{"formula": "Cu2CdSiS4", "sg": "Pmn21", "case": "+0.75% uniaxial strain along [010]", "expt.": "unstrained Cu2CdSiS4 (orthorhombic, Pmn21): band gap = 2.45 eV", "xc": "r²SCAN", "calculated minimum vertical band gap [eV]": 1.440}
{"formula": "rhombohedral InAlPAs", "sg": "R3m", "case": "-1% equibiaxial strain in (0001)", "xc": "MS2", "calculated minimum vertical band gap [eV]": 1.759}
{"formula": "triclinic Cu2GaAlOSe3", "sg": "P1", "xc": "HSE06", "calculated minimum vertical band gap [eV]": 1.360}
{"formula": "trigonal SnHfS2Se2", "sg": "P3m1", "case": "with the lattice vectors of SnPtS2Se2", "xc": "HISS", "calculated minimum vertical band gap [eV]": 2.208}